DFT results

| formula | symmetry | method | calculated minimum direct band gap [eV] |
|---|---|---|---|
| TlAsF4 | #5 | HSE06 | 5.783 |